| Crystal | Space group | Functional | Result |
|---|---|---|---|
| monoclinic sodium ferrate(V) | P2/c, No. 13 | r2SCAN+U | avg. Bader vol. (Na) 7.8 Å3; avg. Bader vol. (Fe) 6.6 Å3; avg. Bader vol. (O) 14.4 Å3 |
| monoclinic Li2EuGeSeS3 | Cm, No. 8 | DFT (r2SCAN) | avg. Bader vol. (Li) 3.8 Å3; avg. Bader vol. (Eu) 21.0 Å3; avg. Bader vol. (Ge) 12.7 Å3; avg. Bader vol. (Se) 35.0 Å3; avg. Bader vol. (S) 31.4 Å3 |
| orthorhombic YTaO2(TeO3)2 | Cmce, No. 64 | DFT (r2SCAN) | avg. Bader vol. (Y) 12.0 Å3; avg. Bader vol. (Ta) 9.2 Å3; avg. Bader vol. (Te) 17.4 Å3; avg. Bader vol. (O) 13.8 Å3 |
| Y2TiMoO8 | I-4 | DFT (r2SCAN) | avg. Bader vol. (Y) 11.9 Å3; avg. Bader vol. (Ti) 7.6 Å3; avg. Bader vol. (Mo) 9.3 Å3; avg. Bader vol. (O) 13.1 Å3 |
| orthorhombic Zr11Ni4Au9 | Cmmm, No. 65 | DFT (r2SCAN) | avg. Bader vol. (Zr) 14.3 Å3; avg. Bader vol. (Ni) 15.7 Å3; avg. Bader vol. (Au) 24.4 Å3 |
| tetragonal CaNi2Zn4 | I4/mmm, No. 139 | DFT (r2SCAN) | avg. Bader vol. (Ca) 12.3 Å3; avg. Bader vol. (Ni) 14.4 Å3; avg. Bader vol. (Zn) 15.1 Å3 |
| hexagonal Ti3ZnN | P6_3/mmc, No. 194 | DFT (r2SCAN) | avg. Bader vol. (Ti) 11.7 Å3; avg. Bader vol. (Zn) 22.4 Å3; avg. Bader vol. (N) 10.6 Å3 |
| monoclinic K3Sr2NpS6 | C2/m, No. 12 | r2SCAN+rVV10 | avg. Bader vol. (K) 21.5 Å3; avg. Bader vol. (Sr) 18.9 Å3; avg. Bader vol. (Np) 18.4 Å3; avg. Bader vol. (S) 35.2 Å3 |
| tetragonal La2MgIr3Ge4 | P-4m2, No. 115 | DFT (r2SCAN) | avg. Bader vol. (La) 21.1 Å3; avg. Bader vol. (Mg) 6.0 Å3; avg. Bader vol. (Ir) 24.4 Å3; avg. Bader vol. (Ge) 18.3 Å3 |
| orthorhombic Y3Ni4In4 | Immm, No. 71 | DFT (r2SCAN) | avg. Bader vol. (Y) 16.3 Å3; avg. Bader vol. (Ni) 19.5 Å3; avg. Bader vol. (In) 22.3 Å3 |
| rhombohedral SrCaAsBr | R3m, No. 160 | r2SCAN+rVV10 | avg. Bader vol. (Sr) 20.3 Å3; avg. Bader vol. (Ca) 15.2 Å3; avg. Bader vol. (As) 43.6 Å3; avg. Bader vol. (Br) 41.5 Å3 |
| tetragonal ScNi15Al4 | P4/mmm, No. 123 | DFT (r2SCAN) | avg. Bader vol. (Sc) 9.1 Å3; avg. Bader vol. (Ni) 13.0 Å3; avg. Bader vol. (Al) 5.1 Å3 |
| FeAl6Si2 | P-62m | DFT (r2SCAN) | avg. Bader vol. (Fe) 29.0 Å3; avg. Bader vol. (Al) 8.6 Å3; avg. Bader vol. (Si) 28.0 Å3 |
| NaBa4Sb3O | I4/mcm | r2SCAN+rVV10 | avg. Bader vol. (Na) 12.2 Å3; avg. Bader vol. (Ba) 29.7 Å3; avg. Bader vol. (Sb) 53.8 Å3; avg. Bader vol. (O) 19.1 Å3 |
| tetragonal ordered Mg0.5Zn0.5SiP2 | I-4, No. 82 | DFT (r2SCAN) | avg. Bader vol. (Mg) 6.5 Å3; avg. Bader vol. (Zn) 14.8 Å3; avg. Bader vol. (Si) 8.8 Å3; avg. Bader vol. (P) 30.1 Å3 |
| Na2Tl3GaBr6 | C2/m | r2SCAN+rVV10 | avg. Bader vol. (Na) 9.8 Å3; avg. Bader vol. (Tl) 32.1 Å3; avg. Bader vol. (Ga) 23.9 Å3; avg. Bader vol. (Br) 39.2 Å3 |
| tetragonal UCl4F | I4/m, No. 87 | r2SCAN+rVV10 | avg. Bader vol. (U) 17.1 Å3; avg. Bader vol. (Cl) 32.7 Å3; avg. Bader vol. (F) 16.1 Å3 |
| quadruple perovskite YCu3Fe4O12 | Im-3, No. 204 | r2SCAN+U | avg. Bader vol. (Y) 12.0 Å3; avg. Bader vol. (Cu) 9.0 Å3; avg. Bader vol. (Fe) 7.2 Å3; avg. Bader vol. (O) 11.0 Å3 |
| tetragonal Ca2AgGe | P4/mmm, No. 123 | DFT (r2SCAN) | avg. Bader vol. (Ca) 14.6 Å3; avg. Bader vol. (Ag) 33.2 Å3; avg. Bader vol. (Ge) 34.4 Å3 |
| monoclinic La6SbSe5 | C2/m, No. 12 | r2SCAN+rVV10 | avg. Bader vol. (La) 23.7 Å3; avg. Bader vol. (Sb) 41.5 Å3; avg. Bader vol. (Se) 33.3 Å3 |
| orthorhombic bismuth copper oxysulfide | C222_1, No. 20 | DFT (r2SCAN) | avg. Bader vol. (Bi) 18.8 Å3; avg. Bader vol. (Cu) 19.3 Å3; avg. Bader vol. (O) 12.4 Å3; avg. Bader vol. (S) 26.2 Å3 |
| monoclinic EuInGe2O7 | C2, No. 5 | DFT (r2SCAN) | avg. Bader vol. (Eu) 15.7 Å3; avg. Bader vol. (In) 12.2 Å3; avg. Bader vol. (Ge) 7.8 Å3; avg. Bader vol. (O) 15.3 Å3 |
| Pd2AgGa6 | C2/m | DFT (r2SCAN) | avg. Bader vol. (Pd) 17.6 Å3; avg. Bader vol. (Ag) 17.2 Å3; avg. Bader vol. (Ga) 16.5 Å3 |
| tetragonal Y2RhGa8 | P4/mmm, No. 123 | DFT (r2SCAN) | avg. Bader vol. (Y) 15.1 Å3; avg. Bader vol. (Rh) 19.6 Å3; avg. Bader vol. (Ga) 19.0 Å3 |